Simulation summary

r²SCAN gives Al2BLaMn2 in P4/mmm, No. 123 a site magnetic moment (max.) of 2.74 Bohr magnetons, a μ_0M_s of 0.00 T, a magnitude of the spin polarization at the Fermi level of 0.00 % and an E(lowest non-FM order) − E(FM) of -13 meV per magnetic atom. HSE06 gives Fe16Mn7O32 in P-1, No. 2 (remark: the magnetic order is undecided) a site magnetic moment (max.) of 4.18 Bohr magnetons, a μ_0M_s of 0.48 T and an E(lowest non-FM order) − E(FM) of -185 meV per magnetic atom. r²SCAN gives Cr6B in P4/mmm a site magnetic moment (max.) of 2.49 Bohr magnetons, a μ_0M_s of 0.36 T and a magnitude of the spin polarization at the Fermi level of 9 %. r2SCAN+rVV10 predicts that Bi2MnS6Sn in C2/m, No. 12 has a site magnetic moment (max.) of 4.27 Bohr magnetons, a μ_0M_s of 0.00 T and an E(lowest non-FM order) − E(FM) of -10 meV per magnetic atom. r2SCAN+rVV10 gives As3CrFe3 in C2/m, No. 12 a site magnetic moment (max.) of 3.06 Bohr magnetons, a μ_0M_s of 1.22 T, a magnitude of the spin polarization at the Fermi level of 14 % and an E(lowest non-FM order) − E(FM) of 10.3 meV per magnetic atom. r2SCAN+U predicts that Cu2MnTiO6 in P2/m (remark: the magnetic order is undecided) has a site magnetic moment (max.) of 2.59 Bohr magnetons, a μ_0M_s of 0.00 T, a magnitude of the spin polarization at the Fermi level of 40 % and an E(lowest non-FM order) − E(FM) of -11 meV per magnetic atom. r2SCAN+rVV10 gives BiLaO5Ru in P2/m, No. 10 a site magnetic moment (max.) of 0.79 Bohr magnetons, a μ_0M_s of 0.00 T and an E(lowest non-FM order) − E(FM) of -138 meV per magnetic atom. r²SCAN gives Co2Pd3Ge3 in P63/mcm a site magnetic moment (max.) of 1.54 Bohr magnetons, a μ_0M_s of 0.15 T, a magnitude of the spin polarization at the Fermi level of 13 % and an E(lowest non-FM order) − E(FM) of 35 meV per magnetic atom.